Simulation summary

Compound	System	Method	Remark	Result
OH adsorbed on Si-terminated t-MoSi2(112)	-	rev-vdW-DF2	this method missed its lab check	formation energy (against H2O(g) and H2(g)) -1.34 eV
fivefold site of ScF3(100)	reaction Sc* + F* + SiBr4(g) → ScBr* + SiFBr3(g) at a top Sc atom (originally bonded to 5 F), 1.62 nm² cell	r²SCAN+rVV10	not checked against measurements	reaction energy of the ligand's uptake -0.59 eV
gaseous InH(OMe)2	name: hydridodimethoxoindium	ωB97X-D3(BJ)	-	In-H distance (center to ligand) 1.688 Å; shortest In-O distance (center to ligand) 1.964 Å; longest In-O distance (center to ligand) 1.978 Å; smallest H-In-O angle 126 degrees; largest H-In-O angle 127 degrees; O-In-O angle 108 degrees
Ca-Zr co-doped wurtzite AlN with 16.7% Ca and 16.7% Zr on the cation sites	(0001) film at -1% biaxial strain, one quasi-random Al32Ca8Zr8N48 cell	PBEsol	the same calculation in r2SCAN+rVV10 missed its lab check	optical permittivity perpendicular to c 5.60; optical permittivity along c 5.79